[r2SCAN+rVV10 on rescaled rev-vdW-DF2 geometries] interstitial O in the Ru(0001) subsurface, O adlayer at 15.7 at./nm² (9 at./cell), most weakly held atom buried at its energetically preferred site no more than 2.15 Å down, rest of the layer still on the surface (remark: the same calculation in rev-vdW-DF2 missed its lab check on pure metals): energy relative to O on the surface = 2.42 eV